Simulation summary

Ca₂Pd₆Si [R3̄m, no. 166] | r²SCAN | lattice constant a 5.814 Å | lattice constant c 16.11 Å
Al₃Cr(0001) surface [P6₃/mmc, no. 194], 9.1 Å film | LDA | net magnetic moment 0.30 μB per atom
N₂OZr₈ [C2/m, no. 12], neutral V_{Zr} (12-fold site), 33-atom cell | GGA-PBEsol | density of states within about 0.4 eV of the Fermi level 0.692 states/eV per atom
AsMn₂P [Pmn2₁, no. 31], neutral P_{Mn} (site 2 of 2), 32-atom cell, from the pure elements | LDA (remark: doubtful: it includes the strain energy of another functional's geometry) | formation energy 2.41 eV
As₂RhSc₆ [P31m, no. 157], Ti_{Sc} (12-fold site), 1 in 18 | r²SCAN | lattice constant a 7.342 Å | lattice constant c 3.843 Å | mean distance from the doped site to its 12 nearest neighbours 2.993 Å | change in volume per atom -1.037 %
AlGaInSb₃ [Amm2, no. 38] | HSE06 | calculated band gap 0.00 eV
Bi₂Ge₃O₉ [P6₃/m, no. 176], Ru_{Ge}, 1 in 6 | GGA-PBEsol (remark: doubtful: it includes the strain energy of another functional's geometry) | substitution energy 3.24 eV
Hg₂SeTe₅Zn₄ [P3m1, no. 156], neutral V_{Te} (site 3 of 5), 36-atom cell | GGA-PBEsol (remark: doubtful: the cell, or its vacuum, may be too small for this result) | net spin moment of the cell 0.186 μB | largest spin moment on one atom 0.034 μB